Computed values

Within r2SCAN+rVV10, the tetragonal Sn (110)/hexagonal TaSi2 (0001) interface is found to have a W_sep of 1.97 J m⁻², a closest atomic contact across the interface of 2.62 Å and a junction contact potential of 0.271 eV.